{"formula": "bare Cu(111)", "case": "reaction Ta(NtBu)(NMe2)3 → Ta(NtBu)(NMe2)2* + NMe2* (Ta(NtBu)(NMe2)3 = (tert-butylimido)tris(dimethylamido)tantalum) at a full inhibitor layer of butanethiol (bound by BuSH → C4H9S* + ½ H2; 6.1 per nm²), 1.48 nm² cell, gas at 10 Pa", "xc": "transition-state theory on optB88-vdW//r2SCAN+rVV10", "remark": "not checked against measurements; a higher saddle may lie on the way; a product has no bond to the surface, and might desorb; a surface atom is drawn up, over an unknown barrier; from a constrained structure, not a true saddle; includes a rearrangement of the surface; the product can fall back, so it assumes a further step that takes 1 s; with estimated vibrations", "base-10 logarithm of the per-site net rate in s⁻¹ at 150 °C, assuming no competing reactions": -24.2, "base-10 logarithm of the per-site net rate in s⁻¹ at 250 °C, assuming no competing reactions": -22.7, "base-10 logarithm of the per-site net rate in s⁻¹ at 350 °C, assuming no competing reactions": -21.6}
{"formula": "W (110), bare", "case": "reaction Hf(NMe2)4 → C8H23HfN4* + H* (by C-H scission; Hf(NMe2)4 = tetrakis(dimethylamido)hafnium) at a full inhibitor layer of diethyl disulfide (bound by Et2S2 → 2 C2H5S*; 2.7 per nm²), less one molecule per cell,, 1.48 nm² cell, gas at 10 Pa", "xc": "transition-state theory on r2SCAN+rVV10", "remark": "not checked against measurements; an unconfirmed saddle; assumes that the H is carried off; with estimated vibrations", "base-10 logarithm of the per-site net rate in s⁻¹ at 150 °C, assuming no competing reactions": -1.9, "base-10 logarithm of the per-site net rate in s⁻¹ at 250 °C, assuming no competing reactions": -2.8, "base-10 logarithm of the per-site net rate in s⁻¹ at 350 °C, assuming no competing reactions": -3.4}
{"formula": "OH-covered wurtzite CoO(0001) (5.7 bridging OH/nm²) as a model for the native oxide on Co", "case": "reaction O-H* + Ru(EtCp)2 → O-Ru(EtCp)* + EtCpH (Ru(EtCp)2 = bis(ethylcyclopentadienyl)ruthenium) at a full inhibitor layer of 3-hexyne (bound by hexyne + H* → C6H11*; 2.8 per nm²), less one molecule per cell,, 1.40 nm² cell", "xc": "r2SCAN+rVV10", "H–C distance between the reacting atoms in the transition state [Å]": 1.37, "Ru–O distance between the reacting atoms in the transition state [Å]": 2.19, "O–H distance between the reacting atoms in the transition state [Å]": 1.28, "shortest of the 5 reacting Ru–C distances at the transition state [Å]": 2.51, "rTS(Ru–C), longest of 5 reacting contacts [Å]": 3.72}
{"formula": "bare cubic TaN(100), distorted versus methylated amorphous SiO2 (a model of SiOCH), with 2.8 Si-CH3 and 1.4 OH per nm²", "case": "initial uptake of bis(ethylcyclopentadienyl)ruthenium with no inhibitor, precursor at 10 Pa", "xc": "transition-state theory on rev-vdW-DF2//r2SCAN+rVV10 (no better than guessing on published processes)", "remark": "this method missed its lab check on sticking probabilities; first steps on ideal surfaces, not a film's selectivity; one patch of a glass that a learned potential made; the limits are for a further step that takes 1 s or no time; the slab may have a lower form; this approach missed its lab check on selectivity; uptake on SiOCH may be too high; uptake on TaN(100) may be too high", "lower limit of lg(r_TaN(100)/r_SiOCH) at 150 °C": 12.9, "upper limit of the base-10 logarithm of the uptake rate on TaN(100) relative to SiOCH at 150 °C": 15.9}
{"formula": "Pt (111), bare", "case": "tricarbonyl(trimethylenemethane)ruthenium adsorbed on a full inhibitor layer of 3-hexyne (bound by hexyne → C6H9* + ½ H2; 3.0 per nm²), less one molecule per cell,, 1.67 nm² cell, gas at 10 Pa", "xc": "transition-state theory on r2SCAN+rVV10", "remark": "not checked against measurements; it binds more strongly between the inhibitors; rates may be too high at low temperature; with estimated vibrations", "lg θeq for molecular adsorption at 250 °C, with no reactions considered": -8.2}
{"formula": "amorphous SiO₂ with 4.1 OH/nm²", "case": "reaction O-[C10H23Si]* + Hf(NMe2)4 → O-Hf(NMe2)3* + [C10H23Si]NMe2 (Hf(NMe2)4 = tetrakis(dimethylamido)hafnium) at a full inhibitor layer of (dimethylamino)dimethyl(octyl)silane (bound by SiMe2(nOct)(NMe2) + H* → SiC10H23* + C2H7N; 2.8 per nm²), less one molecule per cell,, 1.45 nm² cell, gas at 10 Pa", "xc": "transition-state theory on rev-vdW-DF2//r2SCAN+rVV10", "remark": "not checked against measurements; a higher saddle may lie on the way; an unconfirmed saddle; one patch of a glass that a learned potential made; the reference layer relaxed to a lower form; the slab has a lower form; with estimated vibrations", "log k (base 10, k in s⁻¹) for the surface reaction from the adsorbed state at 250 °C": -15.5}
{"formula": "AlN(0001), with NH2 on three in four of the top Al atoms and NH3 on the rest, carrying the product of N-H* + Ru(dmpd)2 → N-Ru(dmpd)* + Hdmpd", "case": "H2 adsorbed, 1.00 nm² cell", "xc": "r2SCAN+rVV10", "remark": "not checked against measurements; the polar slab has an unscreened field; the precursor's own reaction is doubtful; the reference surface relaxed to a lower form", "adsorption energy of the intact molecule, negative when bound [eV]": -0.07}
{"formula": "bare (100) face of TiN", "case": "H2 adsorbed on a full inhibitor layer of butanoic acid (bound by nPrCOOH → C4H7O2* + ½ H2; 5.6 per nm²), 1.78 nm² cell, gas at 10 Pa", "xc": "transition-state theory on optB88-vdW//r2SCAN+rVV10", "remark": "r2SCAN+rVV10 missed its lab check on layers' densities and losses", "lg θeq for molecular adsorption at 250 °C, with no reactions considered": -6.8}
{"formula": "hydroxyl-covered wurtzite ZnO(0001) (bridging OH coverage 5.6 nm⁻²)", "case": "reaction MoO2Cl2 → MoO2Cl* + Cl* at a full inhibitor layer of (dimethylamino)trimethylsilane (bound by SiMe3(NMe2) + H* → SiC3H9* + C2H7N; 2.8 per nm²), 1.44 nm² cell", "xc": "rev-vdW-DF2//r2SCAN+rVV10", "remark": "not checked against measurements; the polar slab has an unscreened field; the top may be a constrained point on the way into the layer", "transition-state energy relative to the separated reactants [eV]": 0.60, "ETS(inhibited) − ETS(uninhibited), each at its best site [eV]": 3.55}
{"formula": "bare Ru(0001)", "case": "reaction Ru(EtCp)2 → C14H17Ru* + H* (by C-H scission; Ru(EtCp)2 = bis(ethylcyclopentadienyl)ruthenium) at a full inhibitor layer of pinacolborane (bound by HBpin → BC6H12O2* + ½ H2; 2.5 per nm²), less one molecule per cell,, 1.57 nm² cell", "xc": "r2SCAN+rVV10", "remark": "not checked against measurements; an unconfirmed saddle", "transition-state energy relative to the separated reactants [eV]": -0.48, "activation energy from the adsorbed state [eV]": 0.10, "ETS(inhibited) − ETS(uninhibited), each at its best site [eV]": 1.81}
{"formula": "amorphous HfO₂ at an OH density of 6.7 per nm² on which Ru(dmpd)2 has reacted with a surface O-H* to give O-Ru(dmpd)* and Hdmpd", "case": "reaction Ru(dmpd)* + H2 → RuH* + Hdmpd, 1.19 nm² cell", "xc": "optB88-vdW//r2SCAN+rVV10", "remark": "not checked against measurements; one patch of a glass that a learned potential made; the precursor's own reaction is doubtful; the reference surface relaxed to a lower form", "transition-state energy relative to the separated reactants [eV]": 0.03, "ΔE, separated reactants → adsorbed products [eV]": -0.08}
{"formula": "amorphous InGaZnO₄ with 6.9 OH/nm²", "case": "reaction Hf(MeCp)2Me(OMe) → Hf(MeCp)2(OMe)* + Me* (with one of the surface's OH pulled off it and onto the Hf in the product's settled form, so that the unit has no bond to the surface; Hf(MeCp)2Me(OMe) = methoxo(methyl)bis(methylcyclopentadienyl)hafnium), 1.16 nm² cell, gas at 10 Pa", "xc": "transition-state theory on ωB97M-V//r2SCAN+rVV10", "remark": "r2SCAN+rVV10 missed its lab check on sticking probabilities; a product has no bond to the surface, and might desorb; one patch of a glass that a learned potential made; the product can fall back, so it assumes a further step that takes 1 s; the slab has a lower form; with estimated vibrations", "base-10 logarithm of the per-site net rate in s⁻¹ at 150 °C, assuming no competing reactions": 4.1, "base-10 logarithm of the per-site net rate in s⁻¹ at 250 °C, assuming no competing reactions": 3.7, "base-10 logarithm of the per-site net rate in s⁻¹ at 350 °C, assuming no competing reactions": 0.7, "base-10 logarithm of the per-site net rate in s⁻¹ at 450 °C, assuming no competing reactions": -2.0}
{"formula": "amorphous MoO₃ with 4.1 OH/nm² (model of the native oxide on Mo)", "case": "reaction O-[C6H11]* + Hf(NMe2)4 → O-Hf(NMe2)3* + [C6H11]NMe2 (Hf(NMe2)4 = tetrakis(dimethylamido)hafnium) at a full inhibitor layer of 3-hexyne (bound by hexyne + H* → C6H11*; 2.7 per nm²), 1.46 nm² cell, gas at 10 Pa", "xc": "transition-state theory on optB88-vdW//r2SCAN+rVV10", "remark": "not checked against measurements; a higher saddle may lie on the way; a structure isn't fully relaxed; from a constrained structure, not a true saddle; its electronic state is in doubt; one patch of a glass that a learned potential made; other bonds change too; the true top may be higher; with estimated vibrations", "base-10 logarithm of the per-site net rate in s⁻¹ at 150 °C, assuming no competing reactions": 4.1, "base-10 logarithm of the per-site net rate in s⁻¹ at 250 °C, assuming no competing reactions": 4.1, "base-10 logarithm of the per-site net rate in s⁻¹ at 350 °C, assuming no competing reactions": 4.0}
{"formula": "clean C54-TiSi₂(001)", "case": "reaction C3H9Si* → CH3* + C2H6Si* at a full inhibitor layer of (dimethylamino)trimethylsilane (bound by SiMe3(NMe2) → SiC3H9* + C2H6N*; 1.3 per nm²), 1.57 nm² cell", "xc": "transition-state theory on optB88-vdW//r2SCAN+rVV10", "remark": "r2SCAN+rVV10 missed its lab check on layers' densities and losses; the products may lie far above their lowest places; the slab has a lower form; with estimated vibrations", "log10 of the back-reaction rate constant in s⁻¹ at 250 °C": 8.2}
{"formula": "Si(100)-(2×1), with one H on each dimer atom", "case": "reaction C4H10O3P* + H2 → BuPO3H2 + H* at a full inhibitor layer of butylphosphonic acid (bound by BuPO3H2 + H* → PC4H10O3* + H2; 5.1 per nm²), 1.18 nm² cell", "xc": "optB88-vdW//r2SCAN+rVV10", "remark": "r2SCAN+rVV10 missed its lab check on layers' densities and losses", "ΔEr for non-interacting reactants going to non-interacting products [eV]": 1.76}
{"formula": "amorphous Al2O3 with 7.2 OH per nm²", "case": "reaction [C8H11O2Si]* + Mo(CO)6 → [C8H11O2Si]Mo(CO)5* + CO at a full inhibitor layer of trimethoxy(phenyl)silane (bound by SiPh(OMe)3 + H* → SiC8H11O2* + CH4O; 1.8 per nm²), less one molecule per cell,, 1.11 nm² cell", "xc": "rev-vdW-DF2//r2SCAN+rVV10", "remark": "not checked against measurements; one patch of a glass that a learned potential made; the slab has a lower form", "transition-state energy relative to the separated reactants [eV]": 0.77, "activation energy from the adsorbed state [eV]": 1.43, "ΔE, separated reactants → adsorbed products [eV]": 0.25, "ΔEr for non-interacting reactants going to non-interacting products [eV]": 0.43}